compound, space group, system, functional, result
HfPd₆Al, No. 123, "Ni at the Pd position (Ni(Pd)) (next to 4 Hf and 8 Pd), sublattice concentration 1/24", HSE06, "near-Fermi-level density of states (DOS, window half-width ≈ 0.4 eV) 0.258 states/eV per atom"
Rh₂CuAl, No. 123, "neutral Cu on the Al site (Cu(Al)), cell size N_atoms = 32", PBEsol, "near-Fermi-level density of states (DOS, window half-width ≈ 0.4 eV) 0.900 states/eV per atom"
La₆Co₆Ni₆As₁₁P, No. 21, -, HISS, "near-Fermi-level density of states (DOS, window half-width ≈ 0.4 eV) 0.333 states/eV per atom"
Ru₃Ir₂Co, No. 164, "Pt at the Ir position (Pt(Ir)), dopant: Pt, 25%", WC, "near-Fermi-level density of states (DOS, window half-width ≈ 0.4 eV) 1.137 states/eV per atom; spin polarization near the Fermi level -4.28 %; total spin magnetic moment of the cell 2.085 μB; max. atomic spin moment ms 1.170 μB"